We ran r²SCAN molecular dynamics on one impact of a neutral 50 eV Ar atom on pristine Si0.5Ge0.5(100) in the p(2×2) asymmetric-dimer configuration (normal incidence, aimed 0.1 Å from the middle of the widest gap between the top atoms, path passing 0.51 Å from Ge 2.9 Å below the top and 1.52 Å from Ge 4.3 Å below the top, slab at 0 K) (remark: the slab is thin for this impact; one trajectory, not a mean) and found that its max. Ar depth relative to the highest host atom (positive below, negative above) is 2.03 Å.

We ran r²SCAN molecular dynamics on one impact of a neutral 25 eV Ar atom on F- and NH-bearing β-Si3N4(0001) (6.0 and 6.0 per nm² respectively) (normal incidence aimed 0.15 Å from H and 0.52 Å from N, these being 0.7 Å above and 0.2 Å below the top respectively, slab at 0 K) (remark: the slab is thin for this impact; one trajectory, not a mean) and found that its max. Ar depth relative to the highest host atom (positive below, negative above) is -0.22 Å.

When one impact of a neutral 50 eV Ar atom on (101) face of α-cristobalite SiO2, hydroxylated with 4.9 single silanols per nm², then loaded with 2.5 HCl per nm² (incident along the normal, aimed at a point 0.1 Å from the highest Si atom, on a line that passes 1.16 Å from H 0.5 Å above the top and 0.81 Å from O 0.1 Å below the top, slab at 0 K) is calculated with r²SCAN molecular dynamics (remark: the slab is thin for this impact; one trajectory, not a mean), the max. Ar depth relative to the highest host atom (positive below, negative above) is 0.61 Å.